Calculated properties

Within PBEsol, cubic CdLa3O (cadmium lanthanum oxide) (No. 221) (uniaxially strained by +2% along [110]) is found to have a softest optical mode frequency at q = 0 (negative if unstable) of 66.14 1/cm.
tetragonal Sc4PtIr3 intermetallic (No. 139) was studied in LDA (remark: doubtful: it includes the strain energy of another functional's geometry), where its E_form equals -1.1 eV per atom.
Within r2SCAN+rVV10, monoclinic In2PbGeTe2 (No. 8) (biaxially strained by +2% in the (001) plane) is found to have a strain energy of 6.217 meV/atom and an average in-plane stress (tensile positive) of 1.406 GPa.
monoclinic MgZn2HgTe4 (magnesium zinc mercury telluride) (No. 6) was studied in BLYP, where its electron effective mass equals 0.06 m_0.
Within PET-OMAD-S+D3(BJ) (machine-learned potential), W3MoS3Se5 (P3m1) (+2% biaxial strain in the (0001) plane) is found to have a strain energy of 11.99 meV/atom and an average in-plane stress (tensile positive) of 5.185 GPa.
hexagonal Ba3Sr3As4P2 (No. 189) was studied in r2SCAN, where its electron effective mass equals 0.29 m_0.
triclinic Sc2BrCl5 (No. 1) was studied in r2SCAN (remark: doubtful: it includes the strain energy of another functional's geometry), where its E_mix (ref. ScBr3 and ScCl3, both R-3) equals 1.462 meV/atom.
orthorhombic SrMg3Ga intermetallic (No. 63) was studied in HSE12s (remark: doubtful: the cell and its end members may not have kept one structure), where its E_mix (ref. SrGa4 and SrMg4, both I4/mmm) equals -58.13 meV/atom.